Calculated properties

formula & symmetry & system & method & remark & result & observed \\
\hline
NbPdAu₇ & #44 & - & PET-OMAD-S (machine-learned potential) & - & formation energy -0.1 eV/atom & - \\
Ti₃RuZn₂ & #123 & (110) slab, 10.9 Å slab & DFT (r2SCAN) & - & work function 4.5 eV & - \\
Li₃Tl₂Br₅ & #12 & (010) slab, 4.2 Å slab & DFT (r2SCAN) & - & electron affinity 2.2 eV & - \\
Sr₂NiCu₃Si₂ & #156 & (11-20) slab, 4.1 Å slab & DFT (r2SCAN) & - & work function 3.3 eV & - \\
baddeleyite TiO₂ & - & (010) slab, 9.7 Å slab & WC & - & electron affinity 2.1 eV & TiO2 (phase not stated): electron affinity 3.9 eV \\
Ca₃Mg₂Ag & #123 & (110) slab, 7.9 Å slab & DFT (r2SCAN) & - & density of states within about 0.2 eV of the Fermi level 0.809 states/eV per atom & - \\
SrAlInGe₂O₈ & #143 & - & hybrid DFT (HSE06) & - & theoretical band gap 4.5 eV & - \\
La₂NiAgZn & #11 & (001) slab, 20.7 Å slab & SG4 & doubtful: it includes the strain energy of another functional's geometry & surface energy 0.8 J/m2 & - \\
TaV₂N & #12 & (001) slab, 8.4 Å slab & DFT (PBEsol) & - & density of states within about 0.2 eV of the Fermi level 0.793 states/eV per atom; spin polarisation near the Fermi level -8.31 % & - \\
BaSr4Ca8 & C2/m & (001) surface, 16.4 Å film & hybrid DFT (HSE06) & - & density of states within about 0.2 eV of the Fermi level 0.983 states/eV per atom & - \\
CoSeBr & C2/m & - & mBEEF & doubtful & hole mass (harmonic mean over directions) 1.911 m_e & - \\
Ag₂GeSTe₂ & #36 & (100) slab, 13.0 Å slab & hybrid DFT (HSE06) & - & theoretical smallest direct gap 1.195 eV & - \\